First-principles data

zinc-blende BePo (temperature: 600, bands: hse06, carriers: electrons, doping: 19) was studied in perturbation theory (r²SCAN), where its electronic permittivity, as AMSET was given it equals 8.4.

Within r²SCAN+rVV10, Cd3Li2GeTe3SeS2 in P1 is found to have a formation energy of -0.72 eV per atom.